monoclinic CN2Ti2V (#12) / GFN1-xTB (tight binding) / volume 8.7 Å³ per atom
trigonal Bi2Mg2Sr (#164) / DFT-LDA / calculated smallest direct gap 0.593 eV